Crystal; Symmetry; Case; Method; Remark; Substitution energy [eV]
ordered Sn0.4Ge0.2Si0.4; C2/m, monoclinic; substitutional aluminum on the germanium site (AlGe), site fraction 1/6; MACE-MPA-0 (machine-learned potential); -; 0.4
Chevrel-phase Mo3S4; -; substitutional fluorine on the sulfur site (FS) (4-fold site), site fraction 1/16; HSE; doubtful: it includes the strain energy of another functional's geometry; -1.2
Au4Ag; I4/mmm; Mg substituting for Ag, 1 in 5; r2SCAN+SOC; doubtful: it includes the strain energy of another functional's geometry; -1.2
zinc-blende InSb; F-43m; Sc substituting for In, 1 in 16; r2SCAN+D3(BJ); -; -0.7
FeAl6; Cmcm; Sn substituting for Fe, 1 in 4; optPBE-vdW; doubtful: it includes the strain energy of another functional's geometry; 3.9
CoCu7; P2/m, monoclinic; substitutional iron on the copper site (FeCu) (site 4 of 5), site fraction 1/28; r²SCAN; -; 0.2
Li2SO4; Cmcm, orthorhombic; substitutional nitrogen on the oxygen site (NO) (2-fold site), site fraction 1/24; MACE-MPA-0+D3(BJ) (machine-learned potential); -; 4.9
ScInTe2; R3m, rhombohedral; substitutional antimony on the tellurium site (SbTe) (site 1 of 2), site fraction 1/14; r²SCAN; -; 1.2
TiWCoPt; Pmmm; Ta substituting for Ti, 1 in 8; optB88-vdW; doubtful: it includes the strain energy of another functional's geometry; 0.3
ordered Hg0.2Zn0.8S0.2Se0.8; R3m, rhombohedral; substitutional arsenic on the selenium site (AsSe) (site 1 of 4), site fraction 1/12; GGA-PBEsol; -; 1.8
wurtz-stannite MgCu2SiSe4; -; substitutional oxygen on the selenium site (OSe) (site 3 of 3), site fraction 1/16; MACE-MPA-0+D3(BJ) (machine-learned potential); -; -2.1
GaAl2C; P63/mmc; Cd substituting for Al, 1 in 36; r²SCAN; -; 2.5